First-principles data

We ran DFT-r2SCAN on the (0 1 0) Al$_{4}$Cu$_{5}$Ni surface in Cm, #8 (film 8.1 angstroms in thickness) and found that its E$_{surf}$ is 1.55 J m-2.

When a neutral Zr vacancy (V$_{\mathrm{Zr}}$) (8-fold site) in Sn$_{2}$Zr$_{3}$Sc in P$\bar{4}$m2, #115 (24-atom cell, chemical potentials of the pure elements) is calculated with r2SCAN+SOC, the ΔE$_{f}$ is 1.11 eV.

We ran PET-OMat-S (machine-learned potential) on SnFeMn$_{2}$ in Cmcm, #63 and found that its ΔE$_{f}$ is 0.07 eV atom⁻¹.

When a free-standing 2D crystal of MoMgF$_{6}$ in C2/m, #12 (layer count 1) is calculated with r2SCAN+D3(BJ), the cleavage energy is 0.28 J m-2.

When Al$_{3}$AuPt$_{2}$Zr$_{3}$ in P$\bar{6}$2m, #189 is calculated with PET-MAD-S 1.6 (machine-learned potential) (remark: doubtful: it relaxed to a cell whose proportions differ from the given one's by over 8%), the ΔE$_{f}$ is -0.97 eV atom⁻¹.

We ran DFT-r2SCAN on the (100) surface of CaRhBi2 in P4/nmm (9.0 Å film) and found that its WF is 3.76 eV.

We ran DFT-PBEsol on Zr8Ga4B3C in R-3m and found that its density of states within about 0.4 eV of the Fermi energy is 0.532 states/eV per atom, its highest Gamma-point phonon wavenumber of the calculated cell is 601.5 cm-1 and its Zr$_{2}$GaC–Zr$_{2}$GaB mixing energy (R$\bar{3}$m endmembers as reference) is 1.930 meV/atom.

We ran AM05 on N substituting for O (site 1 of 6) in La3LuO6 in Pm (1 in 18) and found that its total spin magnetic moment of the cell is 1 μ_B and its largest local magnetic moment (spin contribution) is 0.484 μ_B.

When CdPb$_{3}$SeTe$_{3}$ in Amm2, #38 is calculated with DFT-PBEsol, the bulk modulus K is 42 GPa.

We ran BEEF-vdW on Ti incorporated on the vanadium sublattice (Ti$_{\mathrm{V}}$) in CoMnVSi in F$\bar{4}$3m, #216 (1 of 8 replaced) (remark: doubtful: it includes the strain energy of another functional's geometry) and found that its substitutional energy is -0.62 eV.

When the (1 1 0) Cu$_{4}$MnSc$_{5}$ surface in P4/mmm, #123 (film 6.7 angstroms in thickness) is calculated with DFT (LDA), the density of states within about 0.2 eV of the Fermi energy is 1.142 states/eV per atom and the largest local magnetic moment (spin contribution) is 3.685 μ_B.

We ran DFT-HSE06 on a (001)-oriented slab of Sn$_{6}$Pd$_{4}$La (film thickness ~10 Å, plane indexed on the ordered lattice) and found that its computed band gap is 0.00 eV.